DFT results

Task: estimate the HSE06 hybrid DFT result for a (100)-oriented film of Pd8SbTe2 (about 7 Å thick (on the ordered crystal's own axes)).
Answer: average DOS within approximately ±0.2 eV of the Fermi level 0.204 states/eV per atom

Q: What does DFT (PBEsol) give for the (11-20) surface of zirconium tantalum aluminum carbide (ZrTa3Al2C2) (P3m1) (7.8 Å film)?
A: The average DOS within approximately ±0.2 eV of the Fermi level is 0.576 states/eV per atom.

Task: estimate the DFT-LDA result for the (110) surface of Mg2YAu intermetallic (Cmcm) (12.1 Å film).
Answer: average DOS within approximately ±0.2 eV of the Fermi level 0.688 states/eV per atom

Task: estimate the r2SCAN meta-GGA result for the (010) surface of Ni7Al3 intermetallic (C2/m) (7.3 Å film).
Answer: average DOS within approximately ±0.2 eV of the Fermi level 0.796 states/eV per atom

Q: What does r2SCAN meta-GGA give for the (110) surface of vanadium tantalum niobium carbide (VTaNbC3) (I4mm) (8.7 Å film)?
A: The average DOS within approximately ±0.2 eV of the Fermi level is 0.460 states/eV per atom.

Task: estimate the HSE06 hybrid DFT result for a (110) film of Pt8Pd (about 12 Å thick ({100} on the underlying cubic axes), with Ni for the outermost Pt).
Answer: average DOS within approximately ±0.2 eV of the Fermi level 0.572 states/eV per atom, spin polarisation near the Fermi level -50.00 % and largest atomic spin magnetic moment 1.417 μB

Task: estimate the HSE06 hybrid DFT result for the (110) surface of Ti4RuFe3 intermetallic (P4/mmm) (8.4 Å film).
Answer: average DOS within approximately ±0.2 eV of the Fermi level 0.508 states/eV per atom

Q: What does optB86b-vdW give for the (11-20) surface of cobalt tungsten phosphide (CoWP2) (P63/mmc) (4.9 Å film) (remark: doubtful)?
A: The average DOS within approximately ±0.2 eV of the Fermi level is 0.676 states/eV per atom.